Calculated properties

the surface reaction cyclo[C(CH2CH3)(SiH2)CHCHCHCH](ads) → EtCp(ads) + SiH2(ads) on CoSi2(111) with Si termination was studied in rev-vdW-DF2 (remark: not checked against measurements), where its reaction energy with each species adsorbed separately equals -0.39 eV.

Within r²SCAN, an O atom (bonded to 2 In, 1 Ga and 1 Zn; 2.45 Å from the defect) at interstitial H (charge +1; as a hydroxyl; nearest metals Ga at 2.6 Å, In at 2.6 Å, In at 2.6 Å, In at 3.0 Å and Zn at 3.2 Å) in amorphous multicomponent oxide with In, Ga and Zn cations in a mole ratio of 3:1:1 (remark: such values missed their lab check; a learned potential made the glass) is found to have a C_Q (e²qQ/h) of ¹⁷O of 3.07 MHz and an electric field gradient asymmetry parameter of 0.66.

SiH3(NiPr2) adsorbed on bare bixbyite Y2O3(111) (coverage 0.52 per nm², intact) was studied in r²SCAN+rVV10, where its net Bader charge of the adsorbate equals 0.00 e and its E_vac(after adsorption) − E_vac(before adsorption) equals 0.01 eV.

gaseous NMe2 (name: dimethylaminyl radical) was studied in PBE0-D3(BJ)//ωB97X-D3(BJ) (remark: not checked against measurements), where its first vertical ionization energy equals 9.43 eV, its vertical electron affinity equals 0.18 eV and its vertical electron detachment energy of the anion equals 0.44 eV.

Chromium at an interstitial site in monoclinic zirconia (at the global minimum of its migration energy profile) was studied in GGA-PBEsol (remark: a rival form or path lies close; the supercell may bias an open shell's anisotropy; not checked against measurements), where its algebraically smallest eigenvalue of P_ij, the elastic dipole tensor, in the +3 charge state with E_F at the valence-band edge (positive if the crystal expands) equals -4.0 eV, its elastic dipole P_mid (intermediate eigenvalue, positive for outward expansion of the crystal), charge +3, E_F = VBM equals 9.3 eV and its largest eigenvalue of the defect force-dipole tensor at charge +3, with the Fermi level at the valence band edge (positive when the defect expands the lattice) equals 18.0 eV.

A Ga atom (bonded to 4 O; 2.53 Å from the defect) at interstitial H (charge -1; as H on metal; nearest metals Ga at 1.6 Å, Zn at 1.9 Å, Ga at 2.5 Å, Zn at 3.2 Å and Zn at 3.5 Å) in amorphous In-Ga-Zn oxide (In:Ga:Zn = 1:3:6) was studied in r²SCAN (remark: not checked against measurements; a learned potential made the glass; usually not the lowest form at this charge; without the cell's charged background, about 0.2 eV higher per unit of positive charge; with the core hole its sign may differ), where its initial-state Ga 1s core-level shift (CLS) from the mean Ga binding energy in the defect-free film equals -0.21 eV and its Ga 1s binding energy shift in the initial-state approximation, relative to the same atom without the defect equals -0.20 eV.

Within r²SCAN, the Σ29(520)[001] STGB in a bicrystal of fcc Ir (remark: not checked against measurements) is found to have a work of separation per unit area of 4.74 J/m^2.

ZrB2 (zirconium diboride) [P6/mmm] (AlB2-type crystal, [0001] shear loading on (11-20), cell otherwise free to relax) was studied in r²SCAN, where its volume strain ε_V under 21% applied shear strain equals 4.4 %.

Within transition-state theory on optB88-vdW//r²SCAN+rVV10, the reaction O-H* + butanal → O-(butanal·H)* on amorphous TiO2 with 4.1 OH/nm² (A = 1.46 nm², P = 10 Pa) (remark: r2SCAN+rVV10 missed its lab check on sticking probabilities; one patch of a glass that a learned potential made; the product can fall back, so it assumes a further step that takes 1 s) is found to have a log10 of net reaction events per site per second at 150 °C, disregarding competing reactions of -5.5, a log10 of net reaction events per site per second at 250 °C, disregarding competing reactions of -7.0, a log10 of net reaction events per site per second at 350 °C, disregarding competing reactions of -8.1 and a log10 of net reaction events per site per second at 450 °C, disregarding competing reactions of -9.0.

Within r²SCAN + Boltzmann transport with a constant mean free path, LaPdSn2 [Cmcm] (r2SCAN-relaxed structure, a < c < b) (remark: this method missed its lab check; so anisotropic that a polycrystal's value can lie far from the mean) is found to have an apparent carrier density 1/(e·abs(⟨R_H⟩)) at 295 K of 2.07 ×10²² cm⁻³ and a 295 K Hall mobility per nm of MFP of 1.57 cm²/Vs.

The band of the Si-H stretch of SiH bonded to Ge and two Si (one mode per cell) at the reacting site after the step Cl* + H* → HCl(g) (at two bonded surface atoms (Si-Cl and Ge-H)) on otherwise hydrogen-covered silicon (110) face (A_cell = 1.3 nm²) was studied in rev-vdW-DF2 (remark: the product may have lower forms), where its vibrational frequency in the harmonic approximation equals 2049 cm-1.

Within scalar-relativistic ωB97M-V, a free pair of neutral nickel and strontium atoms (lowest-lying state found, classical elastic scattering, repulsive part of the interaction, vs. relative kinetic energy) (remark: not checked against measurements) is found to have a σ_m at 100 eV of 3.69 Å², a σ_m at 300 eV of 2.36 Å², a σ_m at 1000 eV of 1.35 Å² and a σ_m at 3000 eV of 0.703 Å².

A Si atom (in SiH2; bonded to 2 H, and to 3 W of the surface) of the adsorbed product of the step SiH4 → SiH3* + H* on bare W(110) surface (at a coverage of 0.88/nm²) was studied in r²SCAN ΔSCF on r²SCAN+rVV10 geometries (remark: its lab check passed, but had no case like this; the product may have lower forms), where its BE(Si 2p3/2) relative to the Fermi edge with single-line experimental calibration equals 99.67 eV.

Palladium replacing germanium in zinc-blende GeSi (RTA, T = 300 K, defect concentration 1×10²⁰ cm⁻³, charge state 0, ordered model) was studied in r²SCAN + T-matrix and Boltzmann transport (remark: this method missed its lab check; rough, as its electronic state depends on the k-points; the real, disordered material conducts heat much less well; rough, as an atom is too loosely held to be harmonic), where its frequency below which phonons carry 50% of the heat equals 3.3 THz and its phonon mean free path at 50% cumulative thermal conductivity equals 35 nm.

Within scalar-relativistic ωB97M-V, an isolated pair of neutral Nb and Sn atoms (lowest electronic state found, relative to the separate atoms) (remark: not checked against measurements) is found to have an interaction potential at an internuclear distance of 1.4 Å of 47.05 eV, an interaction potential at an internuclear distance of 1.5 Å of 31.08 eV, an interaction potential at an internuclear distance of 1.6 Å of 20.33 eV, an interaction potential at an internuclear distance of 1.8 Å of 8.130 eV, an interaction potential at an internuclear distance of 2 Å of 2.131 eV and an interaction potential at an internuclear distance of 2.2 Å of -0.383 eV.

Within r²SCAN-D4//ωB97X-D3(BJ), the gas-phase dissociation SiCpH2 → SiH2 + Cp (remark: not checked against measurements) is found to have a bond dissociation energy (BDE) at 0 K of 2.25 eV.

A Br atom (bonded to H, and to Ru of the surface) of intact adsorbed HBr on clean RuAl(110) (at a coverage of 1.00/nm²) was studied in r²SCAN+rVV10 (remark: at best metastable, as a reacted form is lower), where its Br–H bond length equals 1.44 Å, its Br–Ru bond length to the surface equals 2.63 Å and its vertical distance above the highest heavy atom of the adsorbate-free surface equals 2.7 Å.

Within PBEsol on r²SCAN geometries, a single Ba impurity atom in fluorosilicate glass (FSG) (SiOF) with 7% F (E_F at midgap) (remark: not checked against measurements; the glass is a bond-switching model) is found to have a most stable charge state of 2 e.

the aqueous cleavage of the Ge-Ge bond of GeH2(GeH3)-GeH3 (a cluster model of germanium) by HF with H3O⁺ (3 further explicit waters, etchant at 1 mol/L, its parts already together, direct path with no adduct) was studied in r²SCAN-D4/SMD//B3LYP-D4 (remark: this method missed its lab check; the change with temperature is unreliable; ωB97M-V's barriers for Ge and SiGe are far above those from measured etch rates), where its base-10 logarithm of the per-bond Eyring rate in s⁻¹ at 80 °C and a pre-associated etchant concentration of 1 mol L⁻¹ equals -14.2.

the gas-phase reaction SnMe3(NHMe) → SnMe3 + NHMe was studied in ωB97M(2)//PBE0-D3(BJ) (remark: not checked against measurements), where its enthalpy of bond dissociation at 298 K equals 296.9 kJ mol⁻¹.

Within rev-vdW-DF2, N(CH3)2(ads) on Ti5Si3(0001), mixed Si–Ti termination (lateral cell area: 1.44 nm²) (remark: not checked against measurements) is found to have a ΔE_f per adsorbate at θ = 4.2 nm⁻² (ref. CH4(g), NH3(g), H2(g)) of 0.67 eV.

a 5-layer stack of BN in Ab Bc Ca Bc Cb stacking (anion positions in capital letters, lowest atomic plane first) was studied in r²SCAN+rVV10 (remark: not checked against measurements), where its change in average atomic-site electrostatic potential from layer 4 to layer 5 (numbered from the bottom up) equals -26.9 mV and its transferred electron density Δn from layer 4 (lower) to layer 5 (upper) equals 0.14 ×10¹² cm⁻².

Within PBE0-D3(BJ)//ωB97X-D3(BJ), RhCl3 + HCl → RhHCl4 (gas phase, oxidative addition) (remark: the same calculation in ωB97M-V missed its lab check on transition metals' reaction enthalpies; a ground state's spin is unsure; a species has a lower, rearranged form) is found to have a H(products) − H(reactants) at 298 K of 48.8 kJ mol⁻¹.

the gas-phase reaction MgCp2(C2H4) → MgCp2 + C2H4 was studied in PBE0-D3(BJ) (remark: a ligand is only loosely held), where its reactant Mg-C distance to the leaving group equals 4.429 Å, its total Wiberg-Mayer bond index to the leaving ligand equals 0.00, its sum of Bader atomic charges over the leaving ligand in the reactant equals 0.00 e and its bond snapping energy (electronic, unrelaxed fragments) equals 11 kJ mol⁻¹.

Within scalar-relativistic ωB97M-V, an isolated pair of neutral Li and Ba atoms (lowest electronic state found, head-on collision, by centre-of-mass energy) (remark: not checked against measurements) is found to have a distance of closest approach at 1 eV of 2.466 Å, a distance of closest approach at 3 eV of 1.919 Å, a distance of closest approach at 10 eV of 1.473 Å, a distance of closest approach at 30 eV of 1.139 Å, a distance of closest approach at 100 eV of 0.799 Å and a distance of closest approach at 300 eV of 0.558 Å.

Within r²SCAN, carbon at an interstitial site in Ti2N (dititanium nitride) [P4_2/mnm] (C on the N site with the host atom pushed off it, p(CH4) = p(H2) = 1 bar, assuming no compound formation) (remark: not checked against measurements; the lowest interstitial has a host atom off its site, which may take a high barrier to reach; in the undisturbed crystal it would dissolve less, bind to vacancies much more strongly and perhaps move faster; beyond the dilute limit, so only a formal value) is found to have a log10 of the carbon solubility (atoms per host atom) at 100 °C of 0.6, a log10 of the carbon solubility (atoms per host atom) at 400 °C of 2.9 and a log10 of the carbon solubility (atoms per host atom) at 800 °C of 4.2.

gaseous GaH3(thf) (name: trihydrido(tetrahydrofuran)gallium) was studied in CCSD(T)//ωB97X-D3(BJ) (remark: not checked against measurements), where its first vertical ionization energy equals 9.94 eV and its adiabatic IP equals 8.72 eV.

Ni solute in TiN (titanium nitride) [Fm-3m] (rich limits from the elemental reference phases or the onset of spontaneous vacancy formation, neglecting secondary compound phases) was studied in r²SCAN (remark: this method missed its lab check; may not be converged with the cell's size; this route is in doubt), where its activation energy for Ti-vacancy-mediated diffusion at equilibrium under Ti-rich conditions, referenced to the most stable site equals 5.83 eV and its equilibrium activation energy Q for diffusion via Ti vacancies in the N-rich limit, measured from its lowest-energy site equals 2.89 eV.

RhSn2 [I4/mcm] (r2SCAN-optimized geometry) was studied in HSE, where its ballistic conductance per unit area across the (001) plane equals 0.436 ×10¹⁵ S/m², its ballistic conductance per unit area across the (100) plane equals 0.552 ×10¹⁵ S/m², its ballistic conductance per unit area across the (110) plane equals 0.523 ×10¹⁵ S/m², its ballistic conductance per unit area across the (101) plane equals 0.479 ×10¹⁵ S/m² and its ballistic conductance per unit area across the (111) plane equals 0.489 ×10¹⁵ S/m².

Within RPBE//rev-vdW-DF2, the decomposition of the PH adsorbate to H and P adatoms on ruthenium (0001) is found to have an intrinsic activation energy of the surface step, from the adsorbed reactant of 0.14 eV.

Within LDA on r²SCAN+rVV10 geometries, a wurtzite-phase Al0.67Sc0.33N (0001) layer between two grounded Si-terminated NiSi2 (111) contacts (8 cation planes thick, ordered alloy with zigzag chains of the rarer cation, fluorite-type NiSi2 strained to fit the film, abrupt single-domain model, polarized from bottom to top, with one N moved from the film's outermost layer into the electrode at the bottom interface, one per 83 Å², neutral cell) (remark: not checked against measurements; an electrode reconstructed; the defect is spread over several sites) is found to have a total-energy change for uptake of that nitrogen atom by the electrode of 2.49 eV.

Within HSE06-D3(BJ) on r²SCAN+rVV10 geometries, a bilayer of WSSe (Se-W-S from the bottom) on MoSSe (Se-Mo-S from the bottom) in AbA CbC stacking (stacking order: bottom → top, anions: uppercase, in-plane lattices: strained to match) (remark: not checked against measurements; sensitive to the layer spacing, which this method didn't relax) is found to have a total energy referenced to the AbA BaB-stacked structure of 26.91 meV per unit cell.